DFT-LDA run on Ca3AsP2 (#189), neutral missing phosphorus atom (v_P), 36-atom simulation cell (remark: doubtful) finished: total magnetization of the cell = 0.437 μB, highest spin moment of any atom = 0.024 μB